## CdInPS (P3m1)
HSE06 results
calculated bandgap: 1.23 eV

## Na3HSe (Pm-3m)
r2SCAN results
shear modulus: 24 GPa
Young's modulus: 56 GPa

## SrCaHgSn (P4/nmm, No. 129)
HSE06 results
remark: without spin-orbit coupling
calculated bandgap: 0.37 eV

## Pb2MoO4 (P21/c)
r²SCAN+U results
net magnetization: 0.00 μ_B/atom

## Si2P2O (P-3m1, No. 164)
r²SCAN+rVV10 results
calculated bandgap: 2.36 eV

## NaScS2 (R-3m, No. 166)
r2SCAN results
net magnetization: 0.00 μ_B/atom

## Sc3Ge2Se3 (I4/mmm)
PBEsol results
enthalpy of formation: -1.32 eV atom⁻¹

## Ba6Sr3CaGe4N12 (P1, No. 1)
Meep, on r²SCAN with the gap of HSE06 results
193 nm extinction ratio as a wire-grid polarizer: 50.1 dB
TM transmittance of the wire-grid polarizer at 193 nm: 27 %

## Ni2GaAl2 (P3m1), spin-orbit: if heavy
r2SCAN results
line resistivity at 8 nm linewidth and 300 K (square cross-section, r2SCAN with any spin-orbit coupling correction): 19.2 uOhm cm

## mercury(II) cyanamide (P2_1/c, No. 14)
r²SCAN+D4 results
net magnetization: 0.00 μ_B/atom

## La3Ru4Ir4B6 (Fmmm, No. 69)
r2SCAN results
compression modulus: 214 GPa

## Zr2GaC (P63/mmc)
r2SCAN results
average volume per atom: 17.0 Å³ per atom

## Bi12SnO20 (I23, No. 197), (110) surface
r2SCAN results
γ_surf: 0.57 J m⁻²

## NpNbO6 (R-3)
r2SCAN results
shear modulus: 47 GPa
Young's modulus: 96 GPa

## In2VTe4 (P-3m1)
r²SCAN+rVV10 results
enthalpy of formation: -0.49 eV atom⁻¹

## Mg4ZnTi15N20 (P4/m, No. 83)
r2SCAN results
lowest plasma energy ħω_p over all polarisations: 5.08 eV
plasma frequency anisotropy ωp,mid/ωp,max along the principal axes: 0.92
total solar absorptance of a smooth, flat surface: 49 %
luminous transmittance in daylight (10 nm film): 67 %
quasi-static Q_LSPR (−ε1/ε2) at 633 nm: 0.00
reflectance (633 nm): 12 %